Computed values

When the gas-phase dissociative ionization e⁻ + AlMe(OtBu) → Al(OtBu)⁺ + CH3 + 2 e⁻ is calculated with ωB97M-V//ωB97X-D3(BJ) (remark: not checked against measurements), the thermochemical threshold energy at 0 K is 9.84 eV.
We ran LC-ωPBE-D3(BJ)/SMD//B3LYP-D4 on the aqueous cleavage of the Ge-O bond of Ge(OH)3-OSiH3 (a cluster model of SiGe's oxide) by water (helped by NH3) (3 further explicit waters, etchant at 1 mol/L, associative path) (remark: this method missed its lab check) and found that its Gibbs energy barrier at 25 °C (largest rise from the reactants or any minimum reached first) is 42.5 kJ/mol and its log10 of the Eyring rate per bond in s⁻¹ (25 °C, 1 mol/L of etchant) is 5.4.
When wurtzite Al0.67Sc0.33N with 16.7% Lu on the cation sublattice (stress-free, one Al24Sc16Lu8N48 SQS, most favourable unconstrained ferroelectric reversal path identified in a cell of 48 f.u.) is calculated with r²SCAN+rVV10 (remark: not checked against measurements), the switching barrier is 43.1 meV per formula unit.
We ran r²SCAN ΔSCF on an In atom (neighbours O at 2.03, 2.10, 2.16, 2.20 and 2.25 Å; nearest metal In at 3.32 Å; 2.56 Å from the defect) at interstitial H (charge +1; as a hydroxyl; nearest metals In at 2.6 Å, In at 2.7 Å, In at 2.8 Å, In at 2.9 Å and In at 3.1 Å) in am-In2O3 (remark: not checked against measurements; a learned potential made the glass; without the cell's charged background, about 0.2 eV higher per unit of positive charge) and found that its core-level In 3d binding-energy shift (relative to its element's mean in the defect-free film) is 0.38 eV.
When the {100}-microfaceted close-packed step (A step) on the (111) surface of NiSi2 (fluorite structure, unreconstructed, terrace ending in a whole Si-Ni-Si layer, one layer high, from the vicinal (223) surface with terraces 15.4 Å wide, second lowest-energy edge termination in PBEsol at midway chemical potentials, whose least coordinated atom is Si with 5 neighbours, with 1 more Si atom per period than the crystal and its terraces would have, mean over the Si atoms with 6 neighbours within 2.80 Å) is calculated with DFT-PBEsol, the outward displacement from the bulk site (normal to the vicinal surface) is -0.10 Å and the mean change in its bond lengths from the bulk is -1.9 %.
We ran DFT-HSE06 on Mo_i in B-Ta2O5 (chemical potentials referenced to the elemental phases) (remark: a lower state may be missing; an unsure finite-size correction; a hybrid suits this metal reservoir poorly; not checked against measurements) and found that its formation energy with Fermi level at valence band top (charge +6) is -15.22 eV.
We ran harmonic transition-state theory on rev-vdW-DF2 on the reaction H2O* + O* → 2 OH* on Ru(0001) precovered with 11.8 O per nm² (cell cross-section 1.02 nm^2) (remark: this method missed its lab check on clean surfaces' barriers) and found that its log10 of the backward rate constant in s⁻¹ (300 °C, per site at unit coverages) is 9.5.
We ran ωB97M-V//ωB97X-D3(BJ) on AlH2⁻ formation by electron attachment to gas-phase AlH2I with loss of a neutral iodine atom (remark: not checked against measurements) and found that its thermochemical threshold energy at 0 K is 2.50 eV.
We ran ωB97X-D3(BJ) on gaseous Si(CF3)Cl⁻ (doublet, anion of: chloro(trifluoromethyl)silicon) and found that its zero-point energy is 0.398 eV, its lowest harmonic wavenumber is 58 cm-1 and its highest harmonic wavenumber is 1156 cm-1.
When a nearest-neighbor S_O–V_O pair in β-Ga2O3 (space group No. 12) (charge +2, on the O site with 4 Ga at 1.87 to 2.07 Å and the O site with 3 Ga at 1.84 to 1.94 Å, atom: S with 4 Ga at 2.23 to 2.85 Å and 4 O at 2.81 to 2.85 Å, part of the defect) is calculated with r²SCAN ΔSCF (remark: such values missed their lab check, which had only other elements), the core-level S 2p binding-energy shift (relative to S on O's site at charge 0) is 0.94 eV, the initial-state part of the S 2p shift (relative to S on O's site at charge 0) is 1.00 eV and the final-state (screening) part of the S 2p shift (relative to S on O's site at charge 0) is -0.06 eV.
We ran rev-vdW-DF2//r²SCAN+rVV10 on the reaction BH3(g) → BH2* + H* (dissociative adsorption) at the two atoms of one dimer (bare Ge and bare Ge) on clean Ge(001)-2×1 at an in-plane strain of +1.5% (periodic surface cell, 2.64 nm²) (remark: r2SCAN+rVV10 missed its lab check on barriers; other bonds change too) and found that its reverse barrier is 0.23 eV.
When Ti_i in C (space group No. 227) (best-case growth conditions for incorporation, μ_Ti = -2.09 eV with the elemental standard state as zero) is calculated with r²SCAN with HSE06 band edges (remark: a lower state may be missing; not converged with the cell's size; not checked against measurements), the formation energy with Fermi level at valence band top (charge +1) is 18.02 eV, the formation energy with Fermi level at valence band top (charge 0) is 19.19 eV, the formation energy with Fermi level at valence band top (charge -1) is 23.16 eV and the formation energy with Fermi level in mid gap is 19.19 eV.
When gaseous W(NHSiH2NHSiH2Cl)Cl4 is calculated with ωB97X-D3(BJ), the dipole moment is 2.12 D.
We ran r²SCAN-D4/SMD//B3LYP-D4 on the NH3-promoted aqueous-phase hydrolysis of the In-As linkage in the In(OH)2(H2O)-AsH2 cluster representing InAs (3 further explicit waters, etchant at 1 mol/L, an alternative to the lowest path found, hydrolysis) (remark: this method missed its lab check; the metal has fewer neighbors than in many solids, so may react far more easily than its film; the metal may hold too few waters; ωB97M-V's barriers on metals are below measured ones) and found that its Gibbs energy barrier at 25 °C (largest rise from the reactants or any minimum reached first) is 105.0 kJ/mol.
We ran r²SCAN+rVV10 on atomic H adsorbed on hydroxylated tetragonal SrTiO3(001), SrO-ended, with 3.3 OH that bridge two Sr and 3.3 lattice OH per nm² (surface coverage 0.83 /nm²) (remark: the program warned about an electronic state; a self-trapped state could be lower; the gap nearly closes, so it's sensitive to the cell and method; the real surface's reconstruction is left out; the surface is metastable, as it has a lower form) and found that its shortest bond from adsorbate H to surface O is 0.98 Å.
We ran DFT-HSE06 on a nearest-neighbor O_i–O_i pair in cubic Y2O3 (minimum-energy configuration at every charge state) (remark: the pair may not be bound; the supercell may bias an open shell's anisotropy; not checked against measurements) and found that its transition level above the valence band top at a hydrostatic volume change of -1.5% (+2/+1) is 0.382 eV, its transition level above the valence band top at a hydrostatic volume change of +1.5% (+2/+1) is 0.442 eV, its transition level above the valence band top at -2% biaxial strain in the (001) plane in the most favourable orientation (+2/+1) is 0.338 eV, its transition level above the valence band top at +2% biaxial strain in the (001) plane in the most favourable orientation (+2/+1) is 0.386 eV, its transition level above the valence band top at -1% strain under uniaxial stress along [110] in the most favourable orientation (+2/+1) is 0.394 eV and its transition level above the valence band top at +1% strain under uniaxial stress along [110] in the most favourable orientation (+2/+1) is 0.407 eV.
When gaseous Rh(SiH3) (name: (silyl)rhodium) is calculated with binary-encounter-Bethe (BEB) theory on Hartree-Fock orbitals with an ωB97M-V threshold (remark: not checked against measurements; Hartree-Fock's electronic state may differ from DFT's), the electron-impact ionization rate coefficient (Maxwellian electrons, kT = 2 eV) is 5.5e-16 m³/s, the electron-impact ionization rate coefficient (Maxwellian electrons, kT = 3 eV) is 3.6e-15 m³/s, the electron-impact ionization rate coefficient (Maxwellian electrons, kT = 5 eV) is 2e-14 m³/s and the electron-impact ionization rate coefficient (Maxwellian electrons, kT = 10 eV) is 8.6e-14 m³/s.
When SiOH(ads) on Si-terminated WSi2(112), tetragonal phase is calculated with r²SCAN+rVV10//rev-vdW-DF2 (remark: the same calculation in rev-vdW-DF2 missed its lab check), the formation energy (against H2O(g), SiH4(g) and H2(g)) is -1.08 eV.
We ran r²SCAN on r²SCAN+rVV10 geometries on one He atom in non-crystalline SiCN hydrogenated to 21 at.% H (cell formula Si46N32C26H28) (most stable site in a single supercell, center 2.19 Å from the nearest unperturbed host atom, shortest guest–host distance d(He–H) = 2.20 Å) (remark: not checked against measurements; the glass is a bond-switching model) and found that its solution energy (from the free gas, negative if bound) is 0.04 eV.
When the reaction N-H* + MoO2Cl2 → N-MoO2Cl* + HCl at a full inhibitor layer of benzenethiol (bound by PhSH + NH2* → C6H5S* + NH3; 3.4 per nm²) on a-Si3N4 with 4.3 NH2/nm² and 4.3 NH/nm² (1.16 nm² surface unit cell, gas-phase pressure of 10 Pa) is calculated with transition-state theory on r²SCAN+rVV10 (remark: not checked against measurements; its edge-sharing tetrahedra may be unusually reactive; one patch of a glass that a learned potential made; the slab has a lower form; with estimated vibrations), the log10 of the net rate per site in s⁻¹, ignoring competing reactions (250 °C) is -7.8, the log10 of the net rate per site in s⁻¹, ignoring competing reactions (400 °C) is -6.2 and the log10 of the net rate per site in s⁻¹, ignoring competing reactions (550 °C) is -5.1.
When N on O's site in amorphous InGaZnO4 (at an O site originally bonded to Ga at 1.88 Å, Zn at 2.06 Å, Ga at 2.15 Å, In at 2.18 Å) is calculated with DFT-r2SCAN (remark: a learned potential made the glass; not checked against measurements, and a related check on crystals missed; a single hole may be bound too weakly; one site in one model; may include the glass's own relaxation), the transition level below conduction band (0/-1) is 0.61 eV and the transition level above valence band (0/-1) is 0.64 eV.
We ran RPBE on rescaled r²SCAN geometries on a free-standing 1.05 nm thick (110) film of RuAl (space group Pm-3m) (5 atomic layers, with 7.9 F atoms/nm² adsorbed in an ordered layer on the top face, 300 K, current along [001]) (remark: not checked against measurements; functionals differ widely on its moments) and found that its ballistic conductance per width is 14.3 G₀/nm, its ballistic conductance per cross-sectional area is 1.04 ×10¹⁵ S/m², its ratio to the bulk's ballistic conductance per area is 0.835, its ratio to the bulk's conductivity (at the same constant relaxation time) is 0.584 and its ratio to the clean film's ballistic conductance (along the same crystal direction) is 0.926.
When the third transition state in the aqueous cleavage of the Si-Ge bond of Si(GeH3)3-GeH3 (a cluster model of SiGe) by OH⁻ (3 further explicit waters, etchant at 1 mol/L, associative path; at this point: H transfer) is calculated with B3LYP-D4/C-PCM, the Si-Ge distance (bond to the leaving group) is 4.085 Å and the magnitude of the imaginary frequency is 1365 cm-1.
We ran PBEsol ΔSCF on r²SCAN+rVV10 geometries on an O atom (bonded to C and Sn; accepting an H bond from O; one of 4 alike) of intact adsorbed Sn(OMe)4 on α-cristobalite SiO2(101) with 4.9 single silanols per nm² (coverage 0.61 per nm²) (remark: its lab check passed, but had no case like this) and found that its core-level O 1s binding energy (from the vacuum level of the adsorbate-free surface, calibrated to one measured line) is 537.03 eV and its core-level O 1s binding-energy shift (relative to the substrate's own line) is -0.91 eV.